Computed values

According to PBEsol on HSE06 geometries, W incorporated on the Hf sublattice neighboring an O-site vacancy (W(Hf)–V(O)) in monoclinic HfO2 (charge +2, spin 1, on the O site with 3 Hf at a mean 2.08 Å, about C1 symmetry, nucleus: O with 1 W at 2.02 Å and 3 Hf at 2.19 to 2.32 Å, 2.02 Å from the atom with the most spin) has an a_iso(¹⁷O) of -3.98 MHz, an A_dip(¹⁷O) (A∥ = A_iso + 2A_dip) of 2.65 MHz, a ¹⁷O quadrupole coupling constant of -2.56 MHz and an atomic spin population (Voronoi partitioning) of 0.076 electrons.

According to r2SCAN on HSE06 geometries, N incorporated on the O sublattice neighboring Ti incorporated on the Zr sublattice (N(O)–Ti(Zr)) in baddeleyite (ZrO2) (charge 0, spin 1/2, on the O site with 3 Zr at a mean 2.09 Å, about C1 symmetry, nucleus: O with 3 Zr at 2.03 to 2.18 Å, 2.82 Å from the atom with the most spin) (remark: this charge is never the stable one; in a test radical the isotropic part was over 25% off the all-electron value) has an a_iso(¹⁷O) of -10.6 MHz and an A_dip(¹⁷O) (A∥ = A_iso + 2A_dip) of -5.42 MHz.